First-principles data

compound  space group  system  method  remark  result
CdHg3ZnS5  R3m  at 1.5 GPa  r2SCAN  -  V/N 24.0 Å³/atom
AlZn3ScO6  R3m, no. 160  -  r2SCAN+D3(BJ)-ATM  -  theoretical bandgap 2.63 eV
Ga3In3NAs5  Pmm2, no. 25  -  PBEsol  without LO-TO splitting  top zone-centre optical mode 492 1/cm
SnTiO4  I-4m2, no. 119  -  r2SCAN  -  ΔE_f -2.56 eV atom⁻¹